formula, system, theory, remark, result
bare W(110), "HfCl4 adsorbed on a full inhibitor layer of butylsilane (bound by SiH3(nBu) → SiC4H11* + ½ H2; 4.7 per nm²), less one molecule per cell,, 1.48 nm² cell", optB88-vdW//r2SCAN+rVV10, not checked against measurements; the reference layer relaxed to a lower form, molecular adsorption energy (negative if bound) -0.85 eV
bare Ru(0001) surface, "reaction HfCl4 → HfCl3* + Cl* at a full inhibitor layer of (dimethylamino)dimethyl(octyl)silane (bound by SiMe2(nOct)(NMe2) → SiC12H28N* + ½ H2; 1.9 per nm²), less one molecule per cell,, 1.57 nm² cell, gas at 10 Pa", transition-state theory on rev-vdW-DF2//r2SCAN+rVV10, "not checked against measurements; from a constrained structure, not a true saddle; the inhibitors move aside, over an unknown barrier; the rate leaves out the wait in a deeper state, so may be far too fast; the reference layer relaxed to a lower form; the top may be a constrained point on the way into the layer; with estimated vibrations", log10 of the reverse rate constant in s⁻¹ (250 °C) -4.3; log10 of the reaction probability per collision (250 °C) -0.1
bare Cu(111), "reaction [C6H6N]* + Ru(EtCp)(dmpd) → dmpd* + [C6H6N]Ru(EtCp) (Ru(EtCp)(dmpd) = (2,4-dimethylpentadienyl)(ethylcyclopentadienyl)ruthenium) at a full inhibitor layer of aniline (bound by aniline → C6H6N* + ½ H2; 5.4 per nm²), less one molecule per cell,, 1.48 nm² cell", rev-vdW-DF2//r2SCAN+rVV10, "not checked against measurements; a surface atom is drawn up, over an unknown barrier", reaction energy (from the separated reactants to the separated products) 4.00 eV
bare W-terminated WC(0001), "reaction Ru(EtCp)2 → C14H17Ru* + H* (by C-H scission; Ru(EtCp)2 = bis(ethylcyclopentadienyl)ruthenium) at a full inhibitor layer of (dimethylamino)trimethylsilane (bound by SiMe3(NMe2) → SiC4H12N* + CH3*; 1.1 per nm²), 0.88 nm² cell, gas at 10 Pa", transition-state theory on optB88-vdW//r2SCAN+rVV10, not checked against measurements; an unconfirmed saddle; assumes that the H is carried off; crowded by its periodic images; with estimated vibrations, "log10 of the net rate per site in s⁻¹, ignoring competing reactions (150 °C) 4.1; log10 of the net rate per site in s⁻¹, ignoring competing reactions (250 °C) 3.8; log10 of the net rate per site in s⁻¹, ignoring competing reactions (350 °C) 3.3"
bare TiN(100) surface, "reaction SiMe2(nOct)(NMe2) → SiMe2(nOct)* + NMe2* (SiMe2(nOct)(NMe2) = (dimethylamino)dimethyl(octyl)silane), 1.78 nm² cell, gas at 10 Pa", transition-state theory on optB88-vdW//r2SCAN+rVV10, r2SCAN+rVV10 missed its lab check on sticking probabilities; crowded by its periodic images; with estimated vibrations, log10 of the rate constant of the reaction from the adsorbed state in s⁻¹ (250 °C) -1.9
amorphous HfO2 with 6.7 OH per nm², "reaction Hf(NO3)4 → Hf(NO3)3* + NO3* at a full inhibitor layer of aniline (bound by aniline + OH* → C6H6N* + H2O; 4.2 per nm²), less one molecule per cell,, 1.19 nm² cell, gas at 10 Pa", transition-state theory on HSE06-D3(BJ)//r2SCAN+rVV10, "not checked against measurements; from a constrained structure, not a true saddle; one patch of a glass that a learned potential made; the product can fall back, so it assumes a further step that takes 1 s; with estimated vibrations", "log10 of the net rate per site in s⁻¹, ignoring competing reactions (150 °C) -12.7; log10 of the net rate per site in s⁻¹, ignoring competing reactions (250 °C) -13.3; log10 of the net rate per site in s⁻¹, ignoring competing reactions (350 °C) -13.7"
α-cristobalite SiO2(101) with 4.9 OCH3 per nm², "reaction RuO4 → RuO4* (with its Ru=O added across a bond of the surface's Si, which opens), 1.63 nm² cell", r2SCAN+rVV10, not checked against measurements; the product is barely a minimum, reaction energy (from the separated reactants to the adsorbed products) 1.36 eV
"amorphous TiO2 with 4.1 OH per nm², carrying the product of Ru(acac)2(CO)2 → Ru(acac)2(CO)* + CO", "H2 adsorbed, 1.46 nm² cell", HSE06-D3(BJ)//r2SCAN+rVV10, not checked against measurements; one patch of a glass that a learned potential made, molecular adsorption energy (negative if bound) -0.10 eV
bare Ir(111) surface, "reaction Ru(EtCp)2 → Ru(EtCp)* + EtCp* (Ru(EtCp)2 = bis(ethylcyclopentadienyl)ruthenium) at a full inhibitor layer of (dimethylamino)trimethylsilane (bound by SiMe3(NMe2) → SiC5H14N* + ½ H2; 1.9 per nm²), less one molecule per cell,, 1.59 nm² cell", optB88-vdW//r2SCAN+rVV10, not checked against measurements, reaction energy (from the separated reactants to the adsorbed products) -1.61 eV
amorphous Al2O3 with 7.2 OH/nm², "reaction C6H15Si* + H2 → C6H16Si + H* at a full inhibitor layer of butyl(dimethylamino)dimethylsilane (bound by SiMe2(nBu)(NMe2) + H* → SiC6H15* + C2H7N; 2.7 per nm²), 1.11 nm² cell, gas at 10 Pa", transition-state theory on ωB97M-V//r2SCAN+rVV10, r2SCAN+rVV10 missed its lab check on layers' densities and losses; one patch of a glass that a learned potential made; the slab has a lower form; with estimated vibrations, "log10 of the net rate per site in s⁻¹, ignoring competing reactions (150 °C) -25.6; log10 of the net rate per site in s⁻¹, ignoring competing reactions (250 °C) -20.2; log10 of the net rate per site in s⁻¹, ignoring competing reactions (350 °C) -16.6; log10 of the net rate per site in s⁻¹, ignoring competing reactions (450 °C) -14.0"
amorphous Si3N4 with 4.3 NH2 and 4.3 NH per nm², "reaction N-H* + Ru(EtCp)(NC4H4) → N-Ru(NC4H4)* + EtCpH (Ru(EtCp)(NC4H4) = (ethylcyclopentadienyl)(pyrrolyl)ruthenium), 1.16 nm² cell, gas at 10 Pa", transition-state theory on HSE06-D3(BJ)//r2SCAN+rVV10, r2SCAN+rVV10 missed its lab check on sticking probabilities; its edge-sharing tetrahedra may be unusually reactive; one patch of a glass that a learned potential made; the slab has a lower form, log10 of the rate constant of the reaction from the adsorbed state in s⁻¹ (250 °C) -7.0
(2×1)-reconstructed Si0.5Ge0.5(100) with each dimer atom capped by one H, "reaction Ge-H* + MoO2Cl2 → Ge-MoO2Cl* + HCl, 1.22 nm² cell", rev-vdW-DF2//r2SCAN+rVV10, not checked against measurements; one random arrangement of the alloy, reaction energy (from the separated reactants to the adsorbed products) 0.12 eV; reaction energy (from the separated reactants to the separated products) 0.40 eV; desorption energy of the gaseous product 0.29 eV
"amorphous WO3 with 4.1 OH per nm² (a model of tungsten's native oxide), carrying the product of O-H* + Ru(acac)2(CO)2 → O-Ru(acac)(CO)2* + Hacac", "H2 adsorbed, 1.46 nm² cell, gas at 10 Pa", transition-state theory on r2SCAN+rVV10, not checked against measurements; one patch of a glass that a learned potential made; the precursor's own reaction is doubtful, "log10 of the equilibrium fractional coverage by the intact molecule, ignoring reactions (250 °C) -8.4"
"model of the native oxide film on cobalt, wurtzite CoO(0001) with bridging OH at a surface density of 5.7 nm⁻²", "reaction O-H* + Ru(PhEt)(Et-chd) → O-Ru(PhEt)(Et-chd·H)* (Ru(PhEt)(Et-chd) = (1-ethyl-1,4-cyclohexadiene)(ethylbenzene)ruthenium), 1.40 nm² cell", HSE06-D3(BJ)//r2SCAN+rVV10, not checked against measurements, reaction energy (from the separated reactants to the adsorbed products) -0.18 eV
a-MoO3 with 4.1 OH/nm² (Mo native oxide model), "reaction [C5H4N]H* + Ru(EtCp)2 → [C5H4N]Ru(EtCp)* + EtCpH (Ru(EtCp)2 = bis(ethylcyclopentadienyl)ruthenium) at a full inhibitor layer of pyridine (bound by pyridine → C5H4N* + H*; 2.0 per nm²), less one molecule per cell,, 1.46 nm² cell, gas at 10 Pa", transition-state theory on optB88-vdW//r2SCAN+rVV10, "not checked against measurements; a structure isn't fully relaxed; from a constrained structure, not a true saddle; one patch of a glass that a learned potential made; with estimated vibrations", log10 of the rate constant of the reaction from the adsorbed state in s⁻¹ (250 °C) -15.8
pristine Si–Co–Si trilayer-terminated CoSi2(111), "MoCl5 adsorbed, 1.10 nm² cell", optB88-vdW//r2SCAN+rVV10, "not checked against measurements; a lower, reacted state exists", molecular adsorption energy (negative if bound) -2.33 eV